With r2SCAN meta-GGA, we obtain for AuMg2Zn (space group P21/m) a Drude plasma energy ħΩ_p of 6.64 eV, a root-mean-square Fermi velocity of 10.3 ×10⁵ m/s, a product of resistivity and mean free path of 12.2 ×10⁻¹⁶ Ω m², a minimum plasma frequency of 5.88 eV, a maximum plasma energy ħω_p of 7.83 eV and a resistivity scaling figure of merit ρλ for the best axis of 8.98 ×10⁻¹⁶ Ω m².
With r2SCAN + spin-orbit coupling, we obtain for K6U2Mo4O21 (space group P-1) a valence-band spin splitting Δv of 0.00 meV, a valence-band spin-splitting constant of 0.00 eV Å, a spin splitting of the conduction band of 0.00 meV and a conduction-band spin-splitting constant α of 0.00 eV Å.